DFT results

r²SCAN gives N at an interstitial site in the Σ3(111)[11̄0] symmetric tilt grain boundary of bcc Mo (areal density of 1 N per 0.17 nm² of interface, extension normal to the interface at 0 K, in-plane cell vectors frozen, 30-site bicrystal, minimum width 4.5 Å, interfaces 14 Å apart, strain relative to the N-free bicrystal length, tensile stress positive) a σnn(ε = 0%) of -4.2 GPa, a σnn(ε = 3%) of 7.7 GPa, a σnn(ε = 6%) of 17.0 GPa, a σnn(ε = 9%) of 24.0 GPa and a σnn(ε = 12%) of 29.0 GPa.